Calculated properties

Task: estimate the r2SCAN with HSE06 band edges result for a vacant Ga site ($\mathrm{Va_{Ga}}$) in tetragonal AgCd$_{2}$GaS$_{4}$ (space group I-42m) (remark: further charges may be stable).
Answer: number of unpaired spins in charge state +3 0.00, number of unpaired spins in charge state +2 1, number of unpaired spins in charge state +1 0.00, number of unpaired spins in charge state 0 1, number of unpaired spins in charge state -1 0.00 and number of unpaired spins in charge state -2 1

Task: estimate the r2SCAN with HSE06 band edges result for Ga on the Sr site ($\mathrm{Ga_{Sr}}$) in triclinic Sr$_{3}$Ga$_{4}$O$_{9}$ (space group P-1) (site 2i at 0.31 0.21 0.46).
Answer: number of unpaired spins in charge state +1 0.00, number of unpaired spins in charge state 0 1 and number of unpaired spins in charge state -1 0.00